{"formula": "rhombohedral Ga₆NP₄As", "sg": "R3", "xc": "PET-OMAD-S (machine-learned potential)", "energy of formation [eV per atom]": -0.34}
{"formula": "Ga6PNAs3Sb", "sg": "Pm", "xc": "DFT-PBEsol", "energy of formation [eV per atom]": -0.21}
{"formula": "orthorhombic Ca₂HFBrCl", "sg": "I2₁2₁2₁", "xc": "HSE06+D3(BJ)", "energy of formation [eV per atom]": -2.54}
{"formula": "tetragonal Ca₆SnSiO₂", "sg": "I4/mmm", "xc": "BLYP", "remark": "doubtful: it includes the strain energy of another functional's geometry", "energy of formation [eV per atom]": -1.73}
{"formula": "tetragonal Ba₅O₄", "sg": "I4/m", "xc": "DFT-r2SCAN", "energy of formation [eV per atom]": -2.39}
{"formula": "orthorhombic Pb₂Cd₆Se₄Te₃S", "sg": "Fmm2", "xc": "WC", "remark": "doubtful: it includes the strain energy of another functional's geometry", "energy of formation [eV per atom]": -0.40}
{"formula": "tetragonal ThOPo", "sg": "P4/nmm", "case": "ultrathin sheet, 1 layer", "xc": "rVV10", "energy of formation [eV per atom]": -2.48}
{"formula": "tetragonal La₂Pt₂Mg", "sg": "P4/mbm", "xc": "r²SCAN-L", "remark": "doubtful: it includes the strain energy of another functional's geometry", "energy of formation [eV per atom]": -1.04}
{"formula": "tetragonal ScRhCuSi₂", "sg": "I4̄m2", "xc": "PET-OMAD-S (machine-learned potential)", "energy of formation [eV per atom]": -0.79}
{"formula": "monoclinic Mo₅Ag", "sg": "C2/m", "xc": "DFT (LDA)", "remark": "doubtful: it includes the strain energy of another functional's geometry", "energy of formation [eV per atom]": 0.30}
{"formula": "monoclinic ScGaIn₂N₄", "sg": "Pm", "xc": "DFT-r2SCAN", "energy of formation [eV per atom]": -0.65}
{"formula": "tetragonal RbIn₄I₅", "sg": "I4/m", "xc": "DFT (LDA)", "energy of formation [eV per atom]": -0.91}
{"formula": "HfGeS", "sg": "P4/nmm", "xc": "SCAN+rVV10", "remark": "doubtful: it includes the strain energy of another functional's geometry", "energy of formation [eV per atom]": -1.24}
{"formula": "monoclinic V₂SnPtS₇Te", "sg": "Cm", "xc": "DFT-r2SCAN", "energy of formation [eV per atom]": -0.62}
{"formula": "tetragonal CsK₂InBr₄", "sg": "I4/mmm", "xc": "DFT-PBEsol", "energy of formation [eV per atom]": -1.55}
{"formula": "orthorhombic CaZrN₂", "sg": "Imma", "xc": "DFT (LDA)", "remark": "doubtful: it includes the strain energy of another functional's geometry", "energy of formation [eV per atom]": -2.05}
{"formula": "monoclinic Li₄Pb₂SnGeS₄Se₄", "sg": "P2", "xc": "DFT-r2SCAN", "energy of formation [eV per atom]": -0.91}
{"formula": "tetragonal Zr₃Pd₄As₄", "sg": "I4̄2m", "xc": "PET-MAD-S 1.6 (machine-learned potential)", "energy of formation [eV per atom]": -0.81}
{"formula": "orthorhombic Ag₃AuGa₃", "sg": "Amm2", "xc": "DFT-PBEsol", "energy of formation [eV per atom]": -0.03}
{"formula": "monoclinic RuBiAs", "sg": "P2₁/c", "xc": "vdW-DF2", "remark": "doubtful: it includes the strain energy of another functional's geometry", "energy of formation [eV per atom]": 0.11}
{"formula": "orthorhombic CaYZn₄", "sg": "Immm", "xc": "DFT-HSE06", "remark": "doubtful: it includes the strain energy of another functional's geometry", "energy of formation [eV per atom]": -0.32}
{"formula": "rhombohedral MgCo₄Ga₃", "sg": "R3̄m", "xc": "DFT-PBEsol", "energy of formation [eV per atom]": -0.26}
{"formula": "HfZr3Re8", "sg": "P3m1", "xc": "PET-MAD-S 1.6 (machine-learned potential)", "energy of formation [eV per atom]": -0.42}
{"formula": "trigonal Be₂HgZnTe₄", "sg": "P3m1", "xc": "DFT-HSE06", "energy of formation [eV per atom]": -0.39}
{"formula": "orthorhombic Cu₃BiS₄", "sg": "Pmn2₁", "xc": "DFT-r2SCAN", "energy of formation [eV per atom]": -0.31}
{"formula": "monoclinic Ta₂V₂C₃", "sg": "C2/m", "xc": "DFT-HSE06", "remark": "doubtful: it includes the strain energy of another functional's geometry", "energy of formation [eV per atom]": -0.75}
{"formula": "monoclinic CoPdB₂", "sg": "P2₁/c", "xc": "PET-OMat-S (machine-learned potential)", "energy of formation [eV per atom]": -0.08}
{"formula": "monoclinic Mg₃Ag₂Ga₉", "sg": "C2/m", "xc": "MACE-MPA-0 (machine-learned potential)", "energy of formation [eV per atom]": -0.09}
{"formula": "trigonal HfTa₃Mn₈", "sg": "P3m1", "xc": "r²SCAN+rVV10", "remark": "doubtful: it includes the strain energy of another functional's geometry", "energy of formation [eV per atom]": -0.13}
{"formula": "rhombohedral Au₃ZnSn₃", "sg": "R3̄", "xc": "DFT-r2SCAN", "energy of formation [eV per atom]": -0.04}
{"formula": "tetragonal LaYAgZn", "sg": "P4mm", "xc": "PET-MAD-S 1.6 (machine-learned potential)", "energy of formation [eV per atom]": -0.33}
{"formula": "tetragonal NbMoCr₂C₂", "sg": "P4mm", "xc": "MACE-MPA-0 (machine-learned potential)", "energy of formation [eV per atom]": -0.23}